| formula | space group | functional | shear modulus [GPa] | Young's modulus [GPa] | measured |
|---|---|---|---|---|---|
| ordered SbTe0.5Se1.5 | P2_1/m | r2SCAN+rVV10 | 16 | 39 | - |
| Mo4N5 | P63mc | DFT (r2SCAN) | 198 | 502 | - |
| Zr6C5 | C2/m | DFT (r2SCAN) | 147 | 352 | - |
| AgMg6ScS8 | Fm-3m | DFT (r2SCAN) | 48 | 119 | - |
| Zn2SnO4 | P4122 | DFT (r2SCAN) | 65 | 172 | - |
| KBa14GdNi16O32 | Pm | r2SCAN+U | 28 | 75 | - |
| PdV2F12 | P2_1 | r2SCAN+U+rVV10 | 13 | 32 | - |
| Mg3RuW4O16 | P2/c | r2SCAN+U | 75 | 194 | - |
| gamma-cuprous iodide | F-43m | r2SCAN+rVV10 | 15 | 42 | - |
| TiO2 (titania) | Cmcm | DFT (r2SCAN) | 68 | 183 | TiO2 (phase not stated): shear modulus 111 GPa; TiO2 (tetragonal): Young's modulus 287 GPa (293 K, polycrystal average from single-crystal data) |
| ScSbO4 | I4_1/a | r2SCAN+rVV10 | 104 | 265 | - |
| Ca3MgO4 | I-43m | DFT (r2SCAN) | 86 | 209 | - |
| Cu3AsSe2S2 | C2 | DFT (r2SCAN) | 30 | 80 | - |
| ZnGeAs2 | Pmc21 | DFT (r2SCAN) | 43 | 106 | - |
| CsAs2S3 | Pmmn | DFT (r2SCAN) | 2 | 7 | - |
| NaAgAl2F8 | Amm2 | DFT (r2SCAN) | 36 | 93 | - |
| In2AlO4F | Pnma | r2SCAN+rVV10 | 80 | 208 | - |
| YCI | C2/m | r2SCAN+rVV10 | 17 | 43 | - |
| Ni8Zn3In3Sn10 | R3m | DFT (r2SCAN) | 41 | 108 | - |
| CdIn2O4 (cadmium indate) | Pnma | DFT-LDA | 49 | 135 | - |
| Sn5Te6 | C2/m | DFT (r2SCAN) | 16 | 42 | - |
| CsSc3Ru2Sn | I4/mmm | DFT (r2SCAN) | 21 | 51 | - |
| BaNd2PdO5 | P4/mbm | r2SCAN+rVV10 | 63 | 164 | - |
| ordered PtGe0.5Si0.5 | P2_1/m | DFT (r2SCAN) | 68 | 180 | - |